Ti₅Si₃ (P6₃/mcm), Mn₅Si₃-type phase, stretched in the [101̄0] direction under uniaxial stress conditions by DFT (r2SCAN) (remark: past the first instability in r2SCAN) → E_strain at tensile strain ε = 20% 333.1 meV atom⁻¹, E_strain at tensile strain ε = 22.5% 399.2 meV atom⁻¹, E_strain at tensile strain ε = 25% 466.4 meV atom⁻¹, E_strain at tensile strain ε = 27.5% 533.2 meV atom⁻¹, E_strain at tensile strain ε = 30% 562.7 meV atom⁻¹
W (Im3̄m), ordered Ru-for-W substitution (1 per 16 W sites), W₁₅Ru (Pm-3m), neutral cell, [100] uniaxial tension with lateral and shear stresses relaxed by DFT (r2SCAN) → E_strain at tensile strain ε = 13.4% 239.0 meV atom⁻¹, E_strain at tensile strain ε = 15% 278.6 meV atom⁻¹, E_strain at tensile strain ε = 17.5% 338.1 meV atom⁻¹
Co (P6₃/mmc), uniaxial strain ε_zz, z ⊥ (112̄0), ε_xx = ε_yy = ε_xy = 0 by DFT (PBEsol) (remark: past the first instability in PBEsol) → E_strain at tensile strain ε = 60% 1139.1 meV atom⁻¹